DFT results

We ran r2SCANh on BaMg₇Zn₂₄O₃₂ [P1, No. 1] and found that its magnetic moment is 0.00 μB per atom.

When CaPd₅ [P6/mmm, No. 191] is calculated with r2SCAN, the magnetic moment is 0.00 μB per atom.

When Be8PbSn7As12P4 [P1] is calculated with r2SCANh, the magnetic moment is 0.00 μB per atom.

When K₃TeCl [P2₁/m, No. 11] is calculated with r2SCAN+rVV10, the magnetic moment is 0.00 μB per atom.

We ran r2SCAN on Ba₃CrO₅ [I4/mcm, No. 140] and found that its magnetic moment is 0.00 μB per atom.

We ran r2SCAN on Sr₂ZnTeO₆ [C2/m, No. 12] and found that its magnetic moment is 0.00 μB per atom.

We ran r2SCAN on SmMg₂Pt [Cmcm, No. 63] (remark: 4f moments left out) and found that its magnetic moment is 0.00 μB per atom.

When Y₂Fe₁₄Ga₃C₂ [C2/m, No. 12] is calculated with r2SCAN, the magnetic moment is 1.62 μB per atom.